Compound, Symmetry, System, Method, Remark, Result, measured
SrPbO3 (strontium metaplumbate), #221, -, r²SCAN, -, lowest optical phonon at the zone centre (negative if imaginary) -90.03 cm⁻¹, -
Be2GaN2Cl, P-6m2, on the lattice of Be2LuN2Cl, GGA-PBE, -, lowest optical phonon at the zone centre (negative if imaginary) -296.2 cm⁻¹, -
AlGaSe8V2, #5, under biaxial strain of -1.5% in the (001) plane, CHGNet 0.3.0 (machine-learned potential), doubtful: it relaxed to a cell whose proportions differ from the given one's by over 8%, volume 28 Å³/atom, -
cuprite (red copper oxide), -, uniaxial strain ∥ [110]: +3%, GGA-PBEsol, -, lowest optical phonon at the zone centre (negative if imaginary) 60.22 cm⁻¹, -
alpha-trizinc diphosphide, -, -, mBJ, -, theoretical band gap 1.3 eV, "band gap = 1.5 eV (300 K, direct)"
Pb2Ta2O7 (lead pyrotantalate), #227, with the lattice vectors of Cd2Ta2O7, HSEsol, -, theoretical band gap 2.2 eV, -
CoSiTi, #62, -, GGA-PBE, -, theoretical band gap 0.0 eV, -
InN5Sc2Y2, #107, under biaxial strain of -1% in the (001) plane, GGA-PBE, -, "energy relative to the unstrained cell 2.526 meV/atom; mean in-plane stress, positive in tension -2.982 GPa", -